| Formula | Space group | System | Method | Mean NN distance [Å] | Film thickness t from the outermost nuclear positions [Å] | Separation of the closest pair of atoms [Å] |
|---|---|---|---|---|---|---|
| tetragonal CaLa2Zn | P4mm | (110) slab, 10.3 Å thick | r2SCAN meta-GGA | 3.129 | 7.893 | 3.052 |
| fcc cobalt | - | (111) slab, 10.0 Å thick | DFT (PBEsol) | 2.411 | 7.923 | 2.403 |
| tetragonal Fe5Co3PtNi | P4mm | (110) slab, 5.8 Å thick | r2SCAN meta-GGA | 2.424 | 4.256 | 2.325 |
| Sc3Zn4Al2 | C2/m | (001) surface, 21.8 Å film | r2SCAN meta-GGA | 2.629 | 19.83 | 2.494 |
| orthorhombic BaZnCl4 | Pbcn | (001) slab, 10.2 Å thick | HSE06 hybrid DFT | 2.418 | 10.11 | 2.257 |
| tetragonal PtPd3Ni4 | I4/mmm | (100) slab, 3.8 Å thick | r2SCAN meta-GGA | 2.507 | 2.507 | 2.472 |
| monoclinic Cu3Al5 | C2/m | (100) slab, 9.2 Å thick | r2SCAN meta-GGA | 2.504 | 8.355 | 2.472 |
| BeZn2Te3 | P3m1 | (11-20) surface, 8.4 Å film | HSE06 hybrid DFT | 2.507 | 7.007 | 2.377 |